DFT results

Within RPBE on rescaled rev-vdW-DF2 geometries, a layer of atomically adsorbed F on the Si-terminated TaSi2(10-12) face (4.9 F atoms/nm²) (remark: the same calculation in rev-vdW-DF2 missed its lab check on pure metals) is found to have a reaction energy per F atom for HF(g) → F* + ½ H2(g), negative if exothermic of -1.04 eV. Within BEEF-vdW on rescaled rev-vdW-DF2 geometries, an adsorbed layer of atomic fluorine on the Al/Ni-terminated NiAl(110) surface (5.7 F atoms/nm²) (remark: the same calculation in rev-vdW-DF2 missed its lab check on pure metals) is found to have a reaction energy per F atom for HF(g) → F* + ½ H2(g), negative if exothermic of -1.10 eV. a layer of atomic F on the Si/Ti-terminated C54-TiSi2(131) surface (axes a < b < c, 5.4 F atoms/nm²) was studied in BEEF-vdW on rescaled rev-vdW-DF2 geometries (remark: the same calculation in rev-vdW-DF2 missed its lab check on pure metals), where its reaction energy per F atom for HF(g) → F* + ½ H2(g), negative if exothermic equals -1.50 eV. a chemisorbed atomic F layer on the Cu(100) surface (10.2 F atoms/nm²) was studied in BEEF-vdW on rescaled rev-vdW-DF2 geometries (remark: the same calculation in rev-vdW-DF2 missed its lab check on pure metals), where its reaction energy per F atom for HF(g) → F* + ½ H2(g), negative if exothermic equals -0.16 eV.